Calculated properties

1. W(110)-(2×1)-O (θ = 1/2, 3-fold hollow sites), Mo atom (in ClMoO2; bonded to 2 O and Cl, and to O and W of the surface) of the adsorbed product of the step MoO2Cl2 → MoO2Cl* + Cl*, at a coverage of 0.88/nm²: RPBE ΔSCF on r2SCAN+rVV10 geometries (remark: not checked against measurements; the product may have lower forms; less sure for a transition metal in a compound) E_B(Mo 3d5/2) + Φ(adsorbate-free surface) − E_B(Mo 3d5/2, Mo bonded to 2 O and 2 Cl in MoO2Cl2 gas) -4.94 eV
2. adsorbate-free Nb (110) facet, Mo atom (in Cl4Mo; bonded to 4 Cl, and to 4 Nb of the surface) of the adsorbed product of the step MoCl5 → MoCl4* + Cl*, at a coverage of 0.81/nm²: r2SCAN ΔSCF on r2SCAN+rVV10 geometries (remark: not checked against measurements; the product may have lower forms; less sure for a transition metal in a compound) vacuum-referenced Mo 3d5/2 binding-energy shift from Mo bonded to 6 C in gas-phase molybdenum hexacarbonyl (using the adsorbate-free surface's work function) -2.89 eV, initial-state part of the Mo 3d5/2 shift (relative to Mo bonded to 6 C in gaseous hexacarbonylmolybdenum, after adding the adsorbate-free surface's work function) 0.18 eV, final-state (screening) part of the Mo 3d5/2 shift (relative to Mo bonded to 6 C in gaseous hexacarbonylmolybdenum, after adding the adsorbate-free surface's work function) -3.07 eV
3. bare C54-TiSi2(001), Mo atom (in Cl3Mo; bonded to 3 Cl, and to 2 Si and 2 Ti of the surface) of reacted MoCl5 (split into Cl3Mo (on Si and Ti) and 2 × Cl (on Ti)), coverage 0.64 per nm²: PBEsol ΔSCF on r2SCAN+rVV10 geometries (remark: not checked against measurements; the thin slab distorts; the surface is metastable, as it has a lower form; may be in another magnetic state; other products may be lower; about the mean of a spin-split line; less sure for a transition metal in a compound) vacuum-referenced Mo 3d5/2 binding-energy shift from Mo bonded to 6 C in gas-phase molybdenum hexacarbonyl (using the adsorbate-free surface's work function) -3.30 eV
4. clean cubic TaN(100) in a distorted geometry, Mo atom (bonded to O and 4 Cl, and to N and Ta of the surface) of intact adsorbed MoOCl4, at a coverage of 0.65/nm²: RPBE ΔSCF on r2SCAN+rVV10 geometries (remark: not checked against measurements; the thin slab distorts; the surface is metastable, as it has a lower form; partly dissociated, with a bond stretched by over 18%; the slab is probably too thin, so it may be 0.4 eV off; at best metastable, as a reacted form is lower; less sure for a transition metal in a compound) Mo 3d5/2 CLS after adding the surface's pre-adsorption work function (ref. Mo bonded to O and 4 Cl in MoOCl4 gas) -8.01 eV
5. adsorbate-free Pt (111) facet, Mo atom (in Cl3MoO; bonded to O and 3 Cl, and to Pt of the surface) of the adsorbed product of the step MoOCl4 → MoOCl3* + Cl*, at a coverage of 0.94/nm²: RPBE ΔSCF on r2SCAN+rVV10 geometries (remark: not checked against measurements; the program warned about the relaxation's electronic state; the product may have lower forms; about the mean of a spin-split line; less sure for a transition metal in a compound) Mo 3d5/2 CLS after adding the surface's pre-adsorption work function (ref. Mo bonded to O and 4 Cl in MoOCl4 gas) -4.82 eV
6. adsorbate-free Ni (111) facet, Mo atom (in ClMoO2; bonded to 2 O and Cl, and to Ni of the surface) of the adsorbed product of the step MoO2Cl2 → MoO2Cl* + Cl*, at a coverage of 1.20/nm²: r2SCAN ΔSCF on r2SCAN+rVV10 geometries (remark: not checked against measurements; the product may have lower forms; less sure for a transition metal in a compound) E_B(Mo 3d5/2) + Φ(adsorbate-free surface) − E_B(Mo 3d5/2, Mo bonded to 2 O and 2 Cl in MoO2Cl2 gas) -5.16 eV, Mo 3d5/2 initial-state CLS (vs. Mo bonded to 2 O and 2 Cl in gas-phase MoO2Cl2, adsorbate-free surface work function added) -1.31 eV, final-state (screening) part of the Mo 3d5/2 shift (relative to Mo bonded to 2 O and 2 Cl in gaseous MoO2Cl2, after adding the adsorbate-free surface's work function) -3.85 eV